C21H16NOP (P-1); r2SCAN+rVV10 shifted to the HSE06 gap; refractive index n for 589 nm light polarised at 54° to the c axis: 1.81; refractive index at 589 nm in a direction 36° from the a axis: 1.89; index of refraction at 589 nm along a principal axis tilted 46° from b: 2.14
ZrTi4Rh5 (P4/mmm); DFT (r2SCAN); calculated E_gap: 0.00 eV
Tl6TeO6 (R-3); r2SCAN shifted to the HSE06 gap; calculated absorption edge offset above Eg: 0.14 eV; energy at which direct absorption first reaches 10 per micrometre: 2.97 eV; α_direct at λ = 589 nm: 0.00 per μm; maximum theoretical PV efficiency for a 0.5-micrometer-thick absorber (direct absorption only): 9.4 %
CuMnCrSe4 (Imma); DFT (r2SCAN); nearest-neighbour bond length d(Cu–Se): 2.38 Å; nearest-neighbour bond length d(Mn–Se): 2.51 Å; nearest-neighbour bond length d(Cr–Se): 2.52 Å
K2Se3 (Cmc21); r2SCAN+rVV10 shifted to the HSE06 gap; refractive index na at 589 nm: 3.45; index of refraction for b-polarized light (589 nm): 2.16; refractive index n in the crystallographic c direction at λ = 589 nm: 2.51
RbKIrF6 (P312); DFT (r2SCAN); maximum sphere-projected spin moment: 0.53 Bohr magnetons
6H-CdI2 (P-3m1); r2SCAN+rVV10; average partial charge on cadmium by Bader partitioning: 0.90 e; average partial charge on iodine by Bader partitioning: -0.45 e
KTl2NpCl8 (P2/m); r2SCAN+rVV10; thallium site moment: -0.12 Bohr magnetons; neptunium site moment: 2.81 Bohr magnetons
Gd2Zn17 (R-3m); DFT (r2SCAN); Zn–Zn nearest-neighbor distance: 2.53 Å; nearest-neighbour bond length d(Gd–Zn): 3.08 Å
La2Pt3Au4 (Fmmm); DFT (r2SCAN) (remark: elastically unstable); stiffness coefficient c44: 40.3 GPa; stiffness coefficient c55: -9.2 GPa; stiffness coefficient c66: 51.3 GPa
La6UO12 (R-3); DFT (r2SCAN); mh* (ab plane): 4.2 mₑ; effective mass of holes in the c direction: 29 mₑ
TlLa2NpO8 (P2/m); r2SCAN shifted to the HSE06 gap; energy at which direct absorption first reaches 1 per micrometre: 2.98 eV; calculated absorption edge offset above Eg: 0.38 eV; energy at which direct absorption first reaches 10 per micrometre: 3.06 eV; α_direct at λ = 589 nm: 0.00 per μm; maximum theoretical PV efficiency for a 0.5-micrometer-thick absorber (direct absorption only): 4.5 %